DFT results

HSE06 predicts that a Ta–La defect pair (Ta_Zr–La_Zr) in monoclinic ZrO2 (charge -1, spin 1/2, about C1 symmetry, nucleus: Zr with 7 O at 2.05 to 2.27 Å, 3.41 Å from the atom with the most spin) (remark: hardly checked against measurements for such a metal; the isotropic part lacks core polarization) has a ⁹¹Zr dipolar hyperfine term T (A∥ = a_iso + 2T) of 0.59 MHz.

r2SCAN on HSE06 geometries gives a W–Al defect pair (W_Hf–Al_Zr) in ordered Hf0.5Zr0.5O2 (Pc) (polar orthorhombic phase, Hf and Zr in alternate (001) planes, charge -2, spin 3/2, about C1 symmetry, nucleus: Zr with 7 O at 2.05 to 2.24 Å, 3.42 Å from the atom with the most spin) (remark: hardly checked against measurements for such a metal; the isotropic part lacks core polarization; in a test radical the isotropic part was over 25% off the all-electron value) a ⁹¹Zr dipolar hyperfine term T (A∥ = a_iso + 2T) of 0.29 MHz.